In the lab, Au (Fm-3m) shows a longitudinal speed of sound of 3.24 km/s (approximate), a transverse speed of sound of 1.2 km/s (approximate) and a Debye temperature of 170 K (fcc, 298 K). With r2SCAN, we obtain for face-centered cubic gold a longitudinal sound speed of 3.10 km s⁻¹, a shear wave velocity of 0.997 km s⁻¹ and a Debye temperature (ΘD) of 129 K.
As measured, Nb3Ir (Pm-3n) has a Debye temperature of 377 K (A15). With revTPSS, we obtain for A15 Nb3Ir a longitudinal sound speed of 5.78 km s⁻¹, a shear wave velocity of 3.10 km s⁻¹ and a Debye temperature (ΘD) of 398 K.
Experimentally, K4Si23 (Pm-3n) has a Debye temperature of 577 K (type-I clathrate). Calculations on K4Si23 clathrate with BLYP yield a longitudinal sound speed of 7.06 km s⁻¹, a shear wave velocity of 4.43 km s⁻¹ and a Debye temperature (ΘD) of 522 K.
With r2SCAN+rVV10, we obtain for vulcanite CuTe in Pmmn a longitudinal sound speed of 2.69 km s⁻¹, a shear wave velocity of 1.52 km s⁻¹ and a Debye temperature (ΘD) of 173 K.